When SnPdY in Pnma, #62 is calculated with r2SCAN, the reflectivity at 450 nm is 38 %, the reflectivity at 550 nm is 43 %, the reflectivity at 633 nm is 49 % and the reflectivity at 650 nm is 50 %.

When GaTi4SbN2 in P-6m2, #187 is calculated with r2SCAN, the gallium electric field gradient (V_zz) is -15.7 ×10²¹ V/m², the asymmetry parameter of the electric field gradient at Ga is 0.00, the absolute value of eQV_zz/h at the gallium nucleus is 64.9 MHz, the Ga NQR frequency ν_NQR (highest line) is 32.4 MHz, the antimony electric field gradient (V_zz) is -21.0 ×10²¹ V/m² and the asymmetry parameter of the electric field gradient at Sb is 0.00.

When PdAg3F6 in Fmmm, #69 is calculated with r2SCAN, the avg. spin mag. moment per Pd (own + induced) is 1 μB.

We ran r2SCAN on SnRh3La3 in Cmcm, #63 and found that its electron occupation of the 5d subshell per lanthanum atom is 2.1, its centre of gravity of the occupied La 5d states with respect to the Fermi energy is -2.20 eV, its electron occupation of the 4f subshell per lanthanum atom is 0.2, its centre of gravity of the occupied La 4f states with respect to the Fermi energy is -1.81 eV, its electron occupation of the 4d subshell per rhodium atom is 8.4 and its centre of gravity of the occupied Rh 4d states with respect to the Fermi energy is -2.32 eV.

When PdRb2Br2Cl2 in Pmm2, #25 is calculated with r2SCAN+SOC, the hole-band spin splitting is 13 meV, the linear spin-splitting coefficient for holes is 0.09 eV Å and the spin splitting of the conduction band is 0.00 meV.

We ran HSE06 on C14H6BiClN2O4 in P-1, #2 and found that its theoretical band gap is 3.23 eV.

When Bi5Rh3Ce2 in Cmc21, #36 is calculated with r2SCAN, the atomic volume is 24.4 A^3/atom.

We ran r2SCAN on Dy2Fe12P7 in Pm and found that its C46 is -4.6 GPa.

When Y5Si4 in P21/c, #14 is calculated with r2SCAN, the d ln μ/d ln V of the magnetic moment μ is 1.11 and the bulk modulus is 73.4 GPa.

When Sr2CaAsCl3 in P4/mmm is calculated with r2SCAN+SOC, the bandgap (r2SCAN, SOC included) is 1.83 eV.

When TcFe2Br8 in C2/m, #12 is calculated with r2SCAN+U+rVV10, the maximum spin moment within an atomic sphere is 3.51 μB.

When Li2B10H10 in P6422, #181 is calculated with r2SCAN, the density of states effective mass for electrons is 3.7 m0, the conduction-band effective DOS at 300 K is 1.8e+20 per cm³, the energy separation between the two lowest conduction bands is 0.00 eV, the hole effective mass m_p* is 42 m0, the effective hole mass for density of states calculations is 20 m0 and the VB effective density of states at 300 K is 2.2e+21 per cm³.

We ran r2SCAN on Pb5Rh4 in Fmmm, #69 and found that its volume-normalised absorption cross-section of a small spherical particle in water over 400–700 nm is 14 μm²/μm³ and its volume-normalised absorption cross-section of a small spherical particle in water over 700–1350 nm is 3.1 μm²/μm³.

We ran r2SCAN+U on IrFeCa2O6 in C2/m, #12 and found that its average Bader volume per Ca atom is 11.6 Å3, its average Bader volume per Fe atom is 7.4 Å3, its average Bader volume per Ir atom is 11.0 Å3 and its average Bader volume per O atom is 12.2 Å3.

When the Mössbauer hyperfine parameters of 99Ru in RuNbSi in Pnma, #62 is calculated with r2SCAN, the δ(Ru) relative to metallic Ru is -0.17 mm/s, the eQV_zz(Ru) is 0.12 mm/s, the ruthenium electric field gradient (V_zz) is 1.49 ×10²¹ V/m² and the asymmetry parameter of the electric field gradient at Ru is 0.03.

When Ba(H2PO4)2 in Pccn is calculated with HSE06, the theoretical band gap is 7.57 eV.

When ZnCaKF6 in Imma, #74 is calculated with r2SCAN shifted to the HSE06 gap, the static refractive index n(0) is 1.80, the ε_inf is 3.25, the index of refraction n for 589 nm light is 2.63, the Δn (long-wavelength limit) is 0.610, the double refraction for 589 nm light is 1.679 and the direct optical absorption onset E_onset at 1 μm⁻¹ is 2.03 eV.

When PtSi in P63/mmc, #194 is calculated with r2SCAN, the platinum 5d density of states at the Fermi energy per eV per platinum atom is 0.20 and the silicon 3p density of states at the Fermi energy per eV per silicon atom is 0.31.

When AlNSeBr3 in P21/c, #14 is calculated with HSE06, the theoretical direct band gap is 2.71 eV and the theoretical fundamental gap including spin–orbit effects is 2.59 eV.

When Pt3CoO6 in Cmmm, #65 is calculated with HSE06, the theoretical direct band gap is 1.33 eV and the theoretical fundamental gap including spin–orbit effects is 1.23 eV.

When the 151Eu Mössbauer spectrum of RaEuAgS3 in C2/m is calculated with r2SCAN+rVV10, the europium isomer shift referenced to EuF3 is -4.1 mm/s.

We ran r2SCAN on RuNiScY in P4mm, #99 and found that its N(E_F) is 0.36 per eV per atom.

When Ba2Sc2Bi2S in I4/mmm is calculated with r2SCAN+rVV10, the Sc-projected spin moment magnitude from a calculation with spin-orbit coupling is 0.27 μB and the total spin moment M_spin with spin–orbit coupling (SOC) is 1.42 μB per formula unit.

When SnIn4CuS8 in R3m, #160 is calculated with r2SCAN, the copper electric field gradient (V_zz) is 0.11 ×10²¹ V/m², the asymmetry parameter of the electric field gradient at Cu is 0.00, the absolute value of eQV_zz/h at the copper nucleus is 0.606 MHz, the Cu NQR frequency ν_NQR (highest line) is 0.303 MHz, the tin electric field gradient (V_zz) is -0.59 ×10²¹ V/m² and the asymmetry parameter of the electric field gradient at Sn is 0.00.

We ran r2SCAN on BiPtMg2 in P4/mmm, #123 and found that its DOS at the Fermi level (SOC included) is 0.43 per eV per atom.

We ran r2SCAN on YFrS2 in R-3m, #166 and found that its r2SCAN-calculated gap in the absence of spin-orbit effects is 2.49 eV.

We ran r2SCAN on Ni4YbB in P6/mmm, #191 and found that its N(E_F) is 1.06 per eV per atom.

When GaPdSc2 in P4/mmm, #123 is calculated with r2SCAN, the average Bader volume per Sc atom is 11.4 Å3, the average Bader volume per Pd atom is 25.5 Å3 and the average Bader volume per Ga atom is 24.7 Å3.

We ran r2SCAN+rVV10 on C18H8B2N4S4 in P-1, #2 and found that its bulk elastic modulus is 13 GPa.

When VGaO3 in Cmcm, #63 is calculated with r2SCAN+U, the energy offset ΔE to the next same-spin valence band is 0.05 eV.

When IrPd3Al4 in R3 is calculated with r2SCAN, the N(E_F) is 0.39 per eV per atom.

When Nb2MnSrN4 in Cmcm, #63 is calculated with r2SCAN, the average partial charge on strontium by Bader partitioning is 1.45 e, the average partial charge on manganese by Bader partitioning is 1.12 e, the average partial charge on niobium by Bader partitioning is 2.05 e and the average partial charge on nitrogen by Bader partitioning is -1.67 e.